non-crystalline Al2O3 layer over a non-crystalline InGa3Zn2O8 underlayer, added N atom (bonded to 3 Al at 1.84 to 1.96 Å; 5.2 Å into the amorphous Al2O3 from the interface) at an O vacancy with added N (charge 0; spin moment 1 μB; 5.2 Å into the amorphous Al2O3 from the interface) in a stack
functional: HSE06
remark: one small model of the interface; includes a wider rearrangement of the stack
intrinsic-atomic-orbital (IAO) charge of N (ground state): -0.75 e

non-crystalline HfO2 layer over a non-crystalline InGa3Zn2O8 underlayer, added N atom (bonded to 2 O at 1.29 to 1.35 Å and 2 Hf at 2.36 to 2.61 Å; at the interface) at an O vacancy with added N (charge +4; spin moment 1 μB; at the interface) in a stack
functional: HSE06
remark: one small model of the interface; includes a wider rearrangement of the stack; atoms move off their sites
intrinsic-atomic-orbital (IAO) charge of N (ground state): 0.09 e

non-crystalline HfO2 layer over a non-crystalline InGaZn4O7 underlayer, added N atom (bonded to 1 O at 1.36 Å, 1 Ga at 1.96 Å and 1 Hf at 2.31 Å; 0.6 Å into the amorphous HfO2 from the interface) at an O vacancy with added N (charge +2; spin moment 1 μB; 0.6 Å into the amorphous HfO2 from the interface) in a stack
functional: HSE06
remark: one small model of the interface; includes a wider rearrangement of the stack
intrinsic-atomic-orbital (IAO) charge of N (ground state): -0.31 e